Computed values

compound, space group, case, functional, remark, result
PbHgZnTe3, I4mm, at a pressure of 3 GPa, PET-MAD-S 1.6 (machine-learned potential), -, average volume per atom 28 Å³ per atom
SrPbSSe, R3m, on the lattice of SrCaSSe, LDA+U, -, theoretical smallest valence-to-conduction band gap at the same k-point 1.405 eV
Mg2Hg3Zn2Te7, R3m, -, WC, doubtful: it includes the strain energy of another functional's geometry, formation energy -0.4 eV/atom
BaPdSn2, Cmcm, -, AM05, -, theoretical VBM–CBM gap 0.0 eV
Ba2CaSeO6, Fm-3m, -, vdW-DF3-opt2, -, average volume per atom 14 Å³ per atom
Hg3Zn2Se2Te3, Imm2, in the unit cell of Cd3Zn2Se2Te3, hybrid DFT (HSE06), -, theoretical VBM–CBM gap 0.4 eV
ZrMo2SnSe8, P2/m, -, GFN1-xTB (tight binding), doubtful: it relaxed to a cell whose proportions differ from the given one's by over 8%, N(E) within ~0.4 eV of EF 0.554 states/eV per atom; Hill shear modulus 11.35 GPa; Young's modulus (Voigt–Reuss–Hill average) 31.35 GPa; Poisson's ratio (Voigt–Reuss–Hill average) 0.381
K2CaSnO4, P2/m, -, DFT (r2SCAN), -, cell parameter a 5.851 Å; lattice constant b 3.340 Å; c lattice constant 6.437 Å; density 4.170 g/cm^3; mean nearest-neighbour distance 2.292 Å; conventional unit cell angle β 107.7 °
La2Ag2AlInGa4, Pmm2, -, MACE-MPA-0 (machine-learned potential), -, lowest Γ-point phonon frequency excluding acoustic modes (imaginary reported as negative) 47.35 cm-1
Ba3ZnO4, Amm2, -, evGW0@r2SCAN, -, theoretical smallest valence-to-conduction band gap at the same k-point 3.205 eV; median optical transition energy E_med 8.993 eV
copper metasilicate, Pmma, under biaxial strain of -1.6% in the (001) plane, r2SCAN+D3(BJ), not the ground state; doubtful, hole effective mass (harmonic mean over directions) 2.063 m_e
K2TeI2Br2, Amm2, -, DFT (r2SCAN), doubtful, hole effective mass (harmonic mean over directions) 3.162 m_e
Ba2Al2O5, P4/mmm, at a pressure of 5 GPa, hybrid DFT (HSE06), -, theoretical VBM–CBM gap 2.7 eV
Cs2K2Mg4Sb3As, I4mm, -, DFT (r2SCAN), -, Debye temperature from elastic constants 185.9 K
Ca6Zn2N, Fm-3m, in the unit cell of Ca6Mg2N, AM05, doubtful, N(E) within ~0.2 eV of EF 0.830 states/eV per atom
Ba3SiS4O, R3m, at a pressure of 0.5 GPa, hybrid DFT (HSE06), -, theoretical smallest valence-to-conduction band gap at the same k-point 3.901 eV